Computed values

Formula; Symmetry; Functional; Transverse speed of sound in a polycrystal [km/s]; Elastic Debye temperature [K]
FeRu2Al; R-3m; GGA-PBEsol; 3.643; 516.2